First-principles data

compound & method & remark & result \\
\hline
monoclinic InTaO$_{4}$(110) with a zinc-blende BN(110) overlayer & r2SCAN+rVV10 with HSE06 band edges & - & valence band step from InTaO$_{4}$ to BN 1.06 eV; conduction band step from InTaO$_{4}$ to BN 1.50 eV \\
monoclinic As$_{2}$Se$_{3}$(010) with a cubic InAs(110) overlayer & r2SCAN+rVV10 with HSE06 band edges & - & valence band step from As$_{2}$Se$_{3}$ to InAs 0.86 eV; conduction band step from As$_{2}$Se$_{3}$ to InAs -0.81 eV \\
tetragonal InGaSb$_{2}$(100) [zincblende (110)] with a chalcopyrite-type ZnSnSb$_{2}$(110) overlayer & r2SCAN+rVV10 with dielectric-dependent hybrid r2SCAN band edges & not checked against measurements & valence band step from InGaSb$_{2}$ to ZnSnSb$_{2}$ -0.02 eV; conduction band step from InGaSb$_{2}$ to ZnSnSb$_{2}$ 0.25 eV \\
tetragonal CdZnTe$_{2}$(001) [zincblende (100)] with a tetragonal CdSnAs$_{2}$(100) overlayer, coincidence cell 3 & HSE06 & not checked against measurements & valence band step from CdZnTe$_{2}$ to CdSnAs$_{2}$ 0.48 eV; conduction band step from CdZnTe$_{2}$ to CdSnAs$_{2}$ -0.87 eV \\
K2NiF4-type Ba$_{2}$ZrS$_{4}$(001) with a columbite-type CaNb$_{2}$O$_{6}$(010) overlayer & r2SCAN+rVV10 with HSE06 band edges & - & valence band step from Ba$_{2}$ZrS$_{4}$ to CaNb$_{2}$O$_{6}$ -2.17 eV; conduction band step from Ba$_{2}$ZrS$_{4}$ to CaNb$_{2}$O$_{6}$ 1.75 eV \\
tetragonal Cu$_{2}$ZnGeSe$_{4}$(101) with a hexagonal CdSe(11-20) overlayer & r2SCAN+rVV10 with HSE06 band edges & - & valence band step from Cu$_{2}$ZnGeSe$_{4}$ to CdSe -0.93 eV; conduction band step from Cu$_{2}$ZnGeSe$_{4}$ to CdSe -0.26 eV \\
R-3m MgB9N(0001) on P63mc BeO(0001)A & r2SCAN+rVV10 with HSE06 band edges & - & valence band step from BeO to MgB$_{9}$N 4.74 eV; conduction band step from BeO to MgB$_{9}$N -2.50 eV \\
orthorhombic MoO$_{3}$(100) with a trigonal CaMg$_{2}$As$_{2}$(0001) overlayer & r2SCAN+rVV10 with HSE06 band edges & - & valence band step from MoO$_{3}$ to CaMg$_{2}$As$_{2}$ 2.81 eV; conduction band step from MoO$_{3}$ to CaMg$_{2}$As$_{2}$ 1.45 eV \\
I-42d CdSnAs2(101) on I-42d ZnSnSb2(101) & r2SCAN+rVV10 & not checked against measurements & valence band step from ZnSnSb$_{2}$ to CdSnAs$_{2}$ -0.58 eV; conduction band step from ZnSnSb$_{2}$ to CdSnAs$_{2}$ -0.63 eV \\
6H SiC(0001)B with a hexagonal WS$_{2}$(0001) overlayer & r2SCAN+rVV10 with HSE06 band edges & - & valence band step from SiC to WS$_{2}$ 0.23 eV; conduction band step from SiC to WS$_{2}$ -1.18 eV \\
trigonal SrMg$_{2}$As$_{2}$(10-11) with an orthorhombic Ba$_{2}$ZnBi$_{2}$(110) overlayer & r2SCAN+rVV10 with HSE06 band edges & - & valence band step from SrMg$_{2}$As$_{2}$ to Ba$_{2}$ZnBi$_{2}$ 1.50 eV; conduction band step from SrMg$_{2}$As$_{2}$ to Ba$_{2}$ZnBi$_{2}$ -0.33 eV \\
I-42d ZnSnP2(110) on P-4m2 Ga2AsP(100) [zincblende (110)] & r2SCAN+rVV10 with HSE06 band edges & not checked against measurements & valence band step from Ga$_{2}$AsP to ZnSnP$_{2}$ -0.18 eV; conduction band step from Ga$_{2}$AsP to ZnSnP$_{2}$ -0.22 eV \\
t-ZrO$_{2}$(101) with a tetragonal Th$_{2}$N$_{2}$Te(101) overlayer & r2SCAN+rVV10 with HSE06 band edges & - & valence band step from ZrO$_{2}$ to Th$_{2}$N$_{2}$Te 3.19 eV; conduction band step from ZrO$_{2}$ to Th$_{2}$N$_{2}$Te -0.46 eV \\
cubic CdSe(110) with a B1 NaH(100) overlayer & r2SCAN+rVV10 with HSE06 band edges & - & valence band step from CdSe to NaH -0.97 eV; conduction band step from CdSe to NaH 2.54 eV \\
F-43m AlAs(110) on F-43m CuBr(110) & HSE06 & not checked against measurements & valence band step from CuBr to AlAs 0.41 eV; conduction band step from CuBr to AlAs 0.20 eV \\
F-43m BeTe(110) on I-42d CuGaSe2(110) & r2SCAN+rVV10 with dielectric-dependent hybrid r2SCAN band edges & - & valence band step from CuGaSe$_{2}$ to BeTe -0.01 eV \\